Computed values

Crystal & Symmetry & System & Method & Remark & Result \\
\hline
hydroxylated α-cristobalite SiO2(101) (single silanols, 4.9 OH/nm²) & - & band of the bend of OH bonded to Si (the highest in wavenumber of 3 such; one mode per cell) at the reacting site before the step Zr-O-H* + HfCl4 → Zr-O-HfCl3* + HCl (earlier: ZrCl4 binds at O-H and loses Cl as HCl, then H2O replaces the grafted group's Cl with OH, releasing HCl (three times)), simulation cell of 1.6 nm² & r²SCAN+rVV10 & such values missed their lab check in r2SCAN+rVV10 & ν̃_harm 1086 cm^-1; harmonic band position after H → D exchange 809 cm^-1 \\
corundum (Al2O3) & - & Ta_Al defect, neutral charge state, spin magnetic moment 2 μB & PBEsol (partly with r²SCAN force constants) + T-matrix & not checked against measurements; leaves out scattering by the defect's spin or reorientation; sensitive to a small gap between the defect's levels & minimum resonant phonon-scattering frequency, sharp or broad, from the phase shifts δ(ω) 3.4 THz \\
amorphous indium gallium oxide with an atomic In:Ga ratio of 2:1 & - & O atom (bonded to 4 In; 3.08 Å from the defect) at an O vacancy holding one H (charge -1; as H on metal; the missing O was bonded to 2 In and 1 Ga; nearest metals Ga at 1.8 Å, In at 2.0 Å, In at 2.4 Å, In at 3.4 Å and In at 3.5 Å) & HSE06 on r²SCAN geometries & such values missed their lab check; a learned potential made the glass; it may ionize in a larger cell; metals trap two of the electrons, and in HSE06 such forms are almost never as stable as charge +1; includes a lasting rearrangement of the glass & ¹⁷O quadrupole coupling C_Q (eQV_zz/h) 2.02 MHz \\
Σ = 17 [001](530) symmetrical tilt boundary in diamond cubic germanium & - & - & DFT (r2SCAN) & not checked against measurements & W_sep 1.84 J/m² \\
the gas-phase protolysis Ru(OH)2Cl2 + H2O → Ru(OH)3Cl + HCl & - & - & ωB97X-D3(BJ) & - & distance between the Ru and Cl atoms of the reacting bond in the first reactant 2.18 Å; first-reactant Mayer bond order for the Ru–Cl bond that undergoes reaction 1.00; first reactant's Hirshfeld charge on ruthenium 0.65 e; length of the reacting H–O bond in the second reactant 0.96 Å; Mayer bond index for the H-O bond that reacts in the second reactant 1.00 \\
the reaction Rh(Me-amd)(CO)2* + O* → Rh(Me-amd)(CO)* + CO2* on Rh(111) precovered with 10.2 O per nm² & - & 1.57 nm² cell, Me-amd: N,N'-dimethylacetamidinate & harmonic transition-state theory on RPBE//rev-vdW-DF2 & the barrier may be too high, as the path starts above the reactants' lowest state; the barrier may be too low, as DFT didn't follow the whole path; a lower path may have been missed; DFT didn't follow the whole path; may be too fast, as any rise to the separated fragments isn't counted & log10 k_fwd (s⁻¹ per site, unit coverages) at 200 °C 1.3; log10 k_fwd (s⁻¹ per site, unit coverages) at 300 °C 3.3; log10 k_fwd (s⁻¹ per site, unit coverages) at 400 °C 4.8 \\
reaction Si2Cl6* → 2 SiCl3* on Ni/Si-terminated NiSi(111) precovered with 1.9 dmap per nm² & - & 1.54 nm² cell, dmap: 1-dimethylamino-2-propoxide & RPBE//rev-vdW-DF2 & the layer has a lower arrangement that the search missed; only an estimate, as no saddle converged; the clean surface's cell may differ in width; the clean surface's value is doubtful & transition-state destabilization relative to the clean surface, both energies referenced to the gas (positive = less stable) 1.32 eV \\
bare cubic TaN(100), distorted & - & Cl atom (bonded to Ta of the surface) of the adsorbed product of the step MoO2Cl2 → MoO2Cl* + Cl*, coverage 0.65 per nm² & r²SCAN ΔSCF on r²SCAN+rVV10 geometries & its lab check passed, but had no case like this; the thin slab distorts; the surface is metastable, as it has a lower form; the program warned about the relaxation's electronic state; the slab is probably too thin, so it may be 0.4 eV off; the product may have lower forms & Cl 2p3/2 BE (vs. EF, one-point calibration to experiment) 198.25 eV \\
diamond cubic Si & Fd-3m, no. 227 & Ni_i-Se_Si pair, net spin moment: 1 μB for charge +1, 0 μB for charge 0 & HISS & - & total mass-weighted distortion ΔQ (+1/0) 1.71 amu^½ Å; maximum displacement of any atom between the q = +1 and q = 0 geometries 0.14 Å \\
wurtzite AlN & P63mc, no. 186 & Ca_Al-Be_Al pair, charge -1, spin 1/2, about C1 symmetry, nucleus: N with 4 Al at 1.86 to 1.90 Å, 2.82 Å from the atom with the most spin & PBEsol on HSE06 geometries & - & isotropic ¹⁴N hfcc 1.29 MHz; dipolar hyperfine coupling T of ¹⁴N (A∥ = A_iso + 2T) 1.97 MHz; quadrupolar coupling constant CQ for nitrogen-14 -0.19 MHz; ∫(ρ↑ − ρ↓) dV over the atom's Voronoi cell 0.035 electrons \\
NbC & Fm-3m & in shear on (110) along [1-10], other stresses relaxed & DFT (r2SCAN) & - & length of the most stretched Nb–C bond at 0% shear strain 2.241 Å; length of the most stretched Nb–C bond at 1.4% shear strain 2.257 Å; length of the most stretched Nb–C bond at 3.5% shear strain 2.283 Å; length of the most stretched Nb–C bond at 7% shear strain 2.330 Å \\
A-type La2O3 & - & Si_La-F_O pair, q = +2, O site (6 × La, 2.73 Å) & DFT (r2SCAN) & - & mean Bader charge per atom for 2 O atoms lying 1.7 Å from the defect center -1.56 e; mean Bader charge per atom for 2 La atoms lying 2.9 Å from the defect center 2.12 e; net atomic charge from Bader analysis for one O atom 3.0 Å from the center of the defect -1.56 e; net atomic charge from Bader analysis for one O atom 3.2 Å from the center of the defect -1.53 e; mean Bader charge per atom for 2 La atoms lying 3.3 Å from the defect center 2.12 e; net atomic charge from Bader analysis for one O atom 3.4 Å from the center of the defect -1.36 e \\